Simulation summary

DFT (r2SCAN) run on amorphous indium gallium zinc oxide with an atomic ratio of In:Ga:Zn = 10:1:1, O atom (bonded to 4 In; 2.72 Å from the defect) at an O vacancy holding one H (charge +1; as H on metal; the missing O was bonded to 3 In; nearest metals In at 2.1 Å, In at 2.3 Å, In at 2.4 Å, In at 2.9 Å and Zn at 3.2 Å) (remark: not checked against measurements; a learned potential made the glass; without the cell's charged background, about 0.2 eV higher per unit of positive charge; with the core hole its sign may differ) finished: initial-state oxygen 1s core-electron binding energy minus its mean value in the film without defects = 0.27 eV, initial-state O 1s core-level shift (CLS) from the same atom's binding energy in the pristine structure = 0.09 eV
DFT (r2SCAN) run on low-density amorphous structure of InGaZnO4 at 5.53 grams per cubic centimetre, O atom (bonded to 1 Ga and 2 Zn; 3.72 Å from the defect) at an O vacancy holding one H (charge -1; as H on metal; the missing O was bonded to 3 In and 1 Ga; nearest metals Zn at 1.4 Å, In at 1.8 Å, In at 2.3 Å, Ga at 3.0 Å and Ga at 3.5 Å) (remark: not checked against measurements; a learned potential made the glass; metals trap two of the electrons, and in HSE06 such forms are almost never as stable as charge +1; includes a lasting rearrangement of the glass; without the cell's charged background, about 0.2 eV higher per unit of positive charge; with the core hole its sign may differ) finished: initial-state oxygen 1s core-electron binding energy minus its mean value in the film without defects = -0.24 eV, initial-state O 1s core-level shift (CLS) from the same atom's binding energy in the pristine structure = -0.18 eV